{"formula": "Au-Cu compound AuCu", "sg": "P-6m2", "case": "(11-20) face, 7.1 Å film", "xc": "DFT (r2SCAN)", "calculated bandgap energy [eV]": 0.00}
{"formula": "indium gallium aluminum nitride InGa₂Al₃N₆", "sg": "P3m1", "case": "neutral Ga-site vacancy (VGa) (site 1 of 2), 36-atom cell", "xc": "DFT (PBEsol)", "remark": "doubtful: the moment doesn't fit the electron count, so bands are partly filled on this k-mesh", "total spin moment m_s of the cell [μ_B]": 2.36, "maximum spin magnetic moment on a single atom [μ_B]": 0.417}